Computed values

gas-phase reaction HfCpCl3 + SiH(NH2)3 → HfHCl3 + Si(NH2)3(cyclo[CHCHCHCHCH]), second reactant: a molecular model of a hydride on nitride; surface modeled: silicon nitride; ωB97X-D3(BJ); ΔS_rxn at 298 K and 1 bar: 12.0 J/(mol K); change in zero-point energy on reaction: -9.0 kJ/mol
the gas-phase protolysis HfI4 + CH3OH → Hf(CH3O)I3 + HI; ωB97X-D3(BJ); ΔS_rxn at 298 K and 1 bar: 5.0 J/(mol K); change in zero-point energy on reaction: -12.6 kJ/mol
the gas-phase insertion BBr3 + SiH2 → BBr2SiH2Br; ωB97X-D3(BJ); ΔS_rxn at 298 K and 1 bar: -142.5 J/(mol K); change in zero-point energy on reaction: 16.6 kJ/mol
gas-phase silylation reaction TiF4 + SiHCl3 → Ti(SiCl3)F3 + HF; ωB97X-D3(BJ); ΔS_rxn at 298 K and 1 bar: -0.9 J/(mol K); change in zero-point energy on reaction: -3.3 kJ/mol
gas-phase reaction HCl + Si(NH2)4 → NH3 + SiCl(NH2)3, second reactant: a molecular model of an amino group; surface modeled: silicon nitride; ωB97X-D3(BJ); ΔS_rxn at 298 K and 1 bar: 24.8 J/(mol K); change in zero-point energy on reaction: 5.8 kJ/mol
gas-phase ligand exchange Si(CH3)3(N(CH3)2) + Zn(C2H5)2 → Si(CH2CH3)(CH3)3 + Zn(N(CH3)2)(C2H5); ωB97X-D3(BJ); ΔS_rxn at 298 K and 1 bar: 6.1 J/(mol K); change in zero-point energy on reaction: 0.1 kJ/mol
vapor-phase SiH2 insertion into a bond of B(CH3)3 producing CH3B(CH3)SiH2CH3; ωB97X-D3(BJ); ΔS_rxn at 298 K and 1 bar: -140.1 J/(mol K); change in zero-point energy on reaction: 15.1 kJ/mol
vapor-phase SiF2 insertion into a bond of Zn(CH3)2 producing Zn(SiF2CH3)(CH3); ωB97X-D3(BJ); ΔS_rxn at 298 K and 1 bar: -146.9 J/(mol K); change in zero-point energy on reaction: 9.7 kJ/mol
gas-phase conversion of MoF6 to Mo(HCOO)F5 via protonolysis by HCOOH with release of HF; ωB97X-D3(BJ); ΔS_rxn at 298 K and 1 bar: 2.3 J/(mol K); change in zero-point energy on reaction: -9.2 kJ/mol
gas-phase reaction WF6 + cyclo[NHSiH2NHSiH2] → W(cyclo[NSiH2NHSiH2])F5 + HF, second reactant: a molecular model of a silazane ring of two Si; surface modeled: silicon nitride; ωB97X-D3(BJ) (remark: a structure keeps a stray imaginary mode); ΔS_rxn at 298 K and 1 bar: -6.0 J/(mol K); change in zero-point energy on reaction: -6.6 kJ/mol
gas-phase conversion of HfCl4 to HfCl3I via protonolysis by HI with release of HCl; ωB97X-D3(BJ); ΔS_rxn at 298 K and 1 bar: 7.2 J/(mol K); change in zero-point energy on reaction: 2.2 kJ/mol
gas-phase H2 activation by Pt(CH2CHCH2)2 through oxidative addition to yield PtH2(CH2CHCH2)2; ωB97X-D3(BJ); ΔS_rxn at 298 K and 1 bar: -118.5 J/(mol K); change in zero-point energy on reaction: 21.2 kJ/mol
the gas-phase ligand exchange TiI4 + Al(C2H5)3 → Ti(C2H5)I3 + Al(C2H5)2I; ωB97X-D3(BJ); ΔS_rxn at 298 K and 1 bar: 27.9 J/(mol K); change in zero-point energy on reaction: -0.3 kJ/mol
gas-phase addition reaction of MoO2Cl2 with SiH4 giving MoH(O)(SiH3O)Cl2; ωB97X-D3(BJ); ΔS_rxn at 298 K and 1 bar: -127.3 J/(mol K); change in zero-point energy on reaction: 9.1 kJ/mol
gas-phase reaction HfCpCl3 + Si(OH)(NH2)3 → Hf(OSi(NH2)3)CpCl2 + HCl, second reactant: a molecular model of a silanol on nitride; surface modeled: silicon nitride; ωB97X-D3(BJ); ΔS_rxn at 298 K and 1 bar: -48.6 J/(mol K); change in zero-point energy on reaction: -10.0 kJ/mol
the gas-phase addition MoO2Br2 + SiH4 → MoH(O)(SiH3O)Br2; ωB97X-D3(BJ); ΔS_rxn at 298 K and 1 bar: -130.3 J/(mol K); change in zero-point energy on reaction: 9.2 kJ/mol